diamond cubic elemental silicon [Fd-3m, No. 227], cobalt on a lattice site (Co<sub>Si</sub>), charge 0, spin 1/2, about C3v symmetry, nucleus: Si with 1 Co at 2.33 Å and 3 Si at 2.34 to 2.38 Å, 2.33 Å from the atom with the most spin, mean of 3 alike; DD-PBE0 on HSE06 geometries (remark: not fully relaxed; may be spin-contaminated; the isotropic part lacks core polarization); ²⁹Si isotropic hyperfine coupling constant 38.2 MHz; b(²⁹Si) (A∥ = a + 2b) 6.93 MHz
3C-SiC [F-43m], vacancy of Si, 3C polytype, charge -1, spin 3/2, about Td symmetry, nucleus: Si with 4 C at 1.88 to 1.89 Å, 4.73 Å from the atom with the most spin, mean of 12 alike; r2SCAN on HSE06 geometries (remark: the isotropic part lacks core polarization); ²⁹Si isotropic hyperfine coupling constant 0.67 MHz; b(²⁹Si) (A∥ = a + 2b) -0.06 MHz